Task: estimate the r²SCAN result for the PoO_x-layered amorphous SiO₂/largely crystalline HfO₂ stack (remark: a learned potential made the glass).
Answer: added thickness 3.135 Å

Q: What does r²SCAN+rVV10 give for the NbOsTe₄ bilayer (remark: this method failed a lab check: work of separation)?
A: The work of separation is 0.382 J/m².

Task: estimate the r²SCAN result for Ni2Si on 6H-SiC(0001).
Answer: interface energy 1.95 J/m²

Q: What does HSE06 with spin–orbit coupling give for Hg0.3125Cd0.6875S/CdS on CdS(110)?
A: The electron barrier from the first layer into the second is 0.386 eV, the hole barrier from the first layer into the second is 0.244 eV, the theoretical first layer's gap is 1.479 eV and the theoretical second layer's gap is 2.109 eV.

Task: estimate the r²SCAN with HSE06 band edges result for largely disordered ReTl on amorphous ZrO2 with 2 O/nm² between them (remark: a learned potential made the glass; doubtful).
Answer: hole barrier 3.431 eV

Task: estimate the a dielectric-dependent hybrid with spin–orbit coupling result for the BaₓSr₁₋ₓZrO₃ (x = 0.5)–BaHfₓSn₁₋ₓO₃ (x = 0.75) heterointerface on BaHf₀.₇₅Sn₀.₂₅O₃(001) (remark: this method failed a lab check: barrier for electrons).
Answer: electron barrier from the first layer into the second 0.496 eV

Task: estimate the r²SCAN+rVV10 result for the cubic HoNiSb(110)/tetragonal CuInS₂(110) interface.
Answer: work of separation 1.45 J/m², shortest distance across 2.29 Å and interface dipole -1.16 eV

Q: What does r²SCAN+rVV10 give for the orthorhombic ZrSi₂(001)/tetragonal HfSiO₄(110) interface (remark: this method failed a lab check: work of separation)?
A: The work of separation is 0.92 J/m².

Task: estimate the r²SCAN+rVV10 result for the TaN(101̄1) (P6̄2m)/tetragonal BaSe₃(001) interface.
Answer: shortest distance across 2.40 Å and interface dipole -1.19 eV

Q: What does r²SCAN+rVV10 give for Cmcm NbB(111) on P-3m1 La2O2Se(0001)?
A: The shortest distance across is 1.95 Å and the interface dipole is 1.63 eV.

Task: estimate the r²SCAN+rVV10 result for the rhombohedral LaAlO₃(011̄2)/cubic Ir(100) interface (remark: this method missed its lab check).
Answer: static permittivity of the film along the normal 26.1

Q: What does r²SCAN with HSE06 band edges give for VN on ZnO(000-1) (remark: this method failed its lab check)?
A: The electron barrier is -0.43 eV and the hole barrier is 2.93 eV.

Q: What does r²SCAN give for SiGe(110) with a Mo overlayer?
A: The interface energy is 0.92 J/m².

Task: estimate the r²SCAN+rVV10 result for the Cu(111)–Pt₂Si(112) interface.
Answer: work of separation 3.08 J/m², work of adhesion (at most twice the metal's surface energy) 3.08 J/m², contact angle 48 degrees and spacing 2.09 Å

Task: estimate the HSE06 with spin–orbit coupling result for GaN/Al0.1875Ga0.8125N on AlN(0001).
Answer: electron barrier from the first layer into the second 0.221 eV, theoretical first layer's gap 3.325 eV and theoretical second layer's gap 3.693 eV

Task: estimate the r²SCAN+rVV10 result for the Ta(110)–BeO(112̄0) interface.
Answer: spacing 2.08 Å